First-principles data

amorphous Al71Hf29 oxide by r2SCAN (remark: a learned potential made the glass) => static dielectric constant 12.3
non-crystalline C38H31Si31 (2.325 g/cm3) by r2SCAN+rVV10 (remark: a learned potential made the glass) => elastic modulus 189 GPa, mean bond distance 1.894 angstrom, formation energy -0.00160 eV per atom, mean normal stress (positive in compression) -2.7 GPa
non-crystalline Ge45Si15Se40 (at.%) by r2SCAN with HSE06's shift (remark: a learned potential made the glass) => real part of the refractive index at 1550 nm 3.601
non-crystalline Ge47Sb9Te29Se15 (at.%) by r2SCAN with HSE06's shift (remark: a learned potential made the glass) => real part of the refractive index at 1550 nm 4.730
amorphous Co75B25 by r2SCAN (remark: a learned potential made the glass) => mass density (ρ) 8.223 g/cc, ⟨CN⟩ 12.1, mean bond distance 2.374 angstrom, formation energy 0.0204 eV per atom
non-crystalline Ge25Sb20Te24Se31 (at.%) by r2SCAN+rVV10 (remark: a learned potential made the glass) => mass density (ρ) 5.281 g/cc, elastic modulus 23.4 GPa, ⟨CN⟩ 2.76, mean bond distance 2.652 angstrom, formation energy -0.0760 eV per atom
non-crystalline (HfO2)0.59(Al2O3)0.156(ZrO2)0.197(SiO2)0.058 by r2SCAN with HSE06's shift (remark: a learned potential made the glass) => theoretical Tauc band gap 5.46 eV, real part of the refractive index at 633 nm 1.996
non-crystalline In2O3–SnO2 (46 mol% In2O3, 54 mol% SnO2) by r2SCAN with HSE06's shift (remark: a learned potential made the glass) => real part of the refractive index at 633 nm 2.124
non-crystalline (HfO2)0.56(ZrO2)0.39(TiO2)0.05 by r2SCAN+rVV10 (remark: a learned potential made the glass) => mass density (ρ) 7.612 g/cc, elastic modulus 138 GPa, average number of nearest neighbors per cation 6.37, mean bond distance 2.109 angstrom, formation energy -3.67 eV per atom
non-crystalline (In2O3)0.346(SnO2)0.462(Ga2O3)0.115(Al2O3)0.077 by r2SCAN with HSE06's shift (remark: a learned potential made the glass) => real part of the refractive index at 633 nm 2.041
non-crystalline (SiO2)0.876(TiO2)0.093(Al2O3)0.031 by a learned potential => mass density (ρ) 2.238 g/cc, atom density 65.27 atoms/nm³, coordination number averaged over all cations 4.024
amorphous Ti13Te87 oxide by r2SCAN with HSE06's shift (remark: a learned potential made the glass) => theoretical Tauc band gap 3.59 eV, real part of the refractive index at 633 nm 2.227
non-crystalline As17P8Se75 (at.%) by r2SCAN with HSE06's shift (remark: a learned potential made the glass) => real part of the refractive index at 1550 nm 2.801
non-crystalline Ge30Te9Se61 (at.%) by r2SCAN (remark: a learned potential made the glass) => static dielectric constant 9.35
non-crystalline Sb11Te49Se40 (at.%) by r2SCAN+rVV10 (remark: a learned potential made the glass) => mass density (ρ) 5.388 g/cc, elastic modulus 19.0 GPa, ⟨CN⟩ 2.32, mean bond distance 2.687 angstrom, formation energy 0.0382 eV per atom
a-Fe76Si8B16 (at.%) by r2SCAN (remark: a learned potential made the glass) => mass density (ρ) 7.134 g/cc, ⟨CN⟩ 12.2, mean bond distance 2.491 angstrom, formation energy -0.0236 eV per atom
amorphous Al57La22Hf21 oxynitride with 20% N by r2SCAN with HSE06's shift (remark: a learned potential made the glass) => theoretical Tauc band gap 4.41 eV, real part of the refractive index at 633 nm 1.976
amorphous In73Si27 oxide by r2SCAN with HSE06's shift (remark: a learned potential made the glass) => real part of the refractive index at 633 nm 1.941
a-Ni65Zr35 (at.%) by r2SCAN (remark: a learned potential made the glass) => mass density (ρ) 8.040 g/cc, ⟨CN⟩ 11.9, mean bond distance 2.724 angstrom, formation energy -0.338 eV per atom
non-crystalline Al0.75B0.25O1.17N0.22 by r2SCAN+rVV10 (remark: a learned potential made the glass) => mass density (ρ) 2.932 g/cc, elastic modulus 141 GPa, average number of nearest neighbors per cation 4.13, mean bond distance 1.747 angstrom, formation energy -2.71 eV per atom
non-crystalline In2O3–ZnO–SnO2 (25 mol% In2O3, 40 mol% ZnO, 35 mol% SnO2) by r2SCAN (remark: a learned potential made the glass) => static dielectric constant 16.2
non-crystalline Sb15Te65S20 (at.%) by r2SCAN with HSE06's shift (remark: a learned potential made the glass) => real part of the refractive index at 1550 nm 4.384
non-crystalline (ZnO)0.385(MgO)0.373(In2O3)0.18(Ga2O3)0.062 by r2SCAN with HSE06's shift (remark: a learned potential made the glass) => real part of the refractive index at 633 nm 1.982
non-crystalline Ge5Si5Te90 (at.%) by r2SCAN+rVV10 (remark: a learned potential made the glass) => mass density (ρ) 5.451 g/cc, elastic modulus 18.3 GPa, ⟨CN⟩ 2.39, mean bond distance 2.758 angstrom, formation energy 0.0972 eV per atom
non-crystalline Ge47Te24S29 (at.%) by r2SCAN with HSE06's shift (remark: a learned potential made the glass) => real part of the refractive index at 1550 nm 3.814
non-crystalline Si0.7Mg0.3O1.02N0.46 by r2SCAN (remark: a learned potential made the glass) => static dielectric constant 7.76
non-crystalline (ZrO2)0.57(HfO2)0.355(Al2O3)0.075 by r2SCAN with HSE06's shift (remark: a learned potential made the glass) => theoretical Tauc band gap 5.31 eV, real part of the refractive index at 633 nm 2.090
amorphous Al72Sr17Zn11 oxide by r2SCAN+rVV10 (remark: a learned potential made the glass) => mass density (ρ) 3.609 g/cc, elastic modulus 111 GPa, average number of nearest neighbors per cation 4.79, mean bond distance 2.007 angstrom, formation energy -3.09 eV per atom
non-crystalline (BaO)0.441(GeO2)0.429(La2O3)0.13 by r2SCAN+rVV10 (remark: a learned potential made the glass) => mass density (ρ) 5.348 g/cc, elastic modulus 53.5 GPa, average number of nearest neighbors per cation 5.94, mean bond distance 2.437 angstrom, formation energy -2.76 eV per atom
non-crystalline (Ta2O5)0.257(ZrO2)0.405(HfO2)0.243(Lu2O3)0.095 by r2SCAN+rVV10 (remark: a learned potential made the glass) => mass density (ρ) 7.681 g/cc, elastic modulus 117 GPa, average number of nearest neighbors per cation 6.20, mean bond distance 2.089 angstrom, formation energy -3.43 eV per atom
non-crystalline In2O3–Ga2O3–SnO2 (44.6 mol% In2O3, 33.9 mol% Ga2O3, 21.4 mol% SnO2) by r2SCAN with HSE06's shift (remark: a learned potential made the glass) => real part of the refractive index at 633 nm 2.046
non-crystalline Sb54Te46 (at.%) by r2SCAN with HSE06's shift (remark: a learned potential made the glass) => real part of the refractive index at 1550 nm 5.576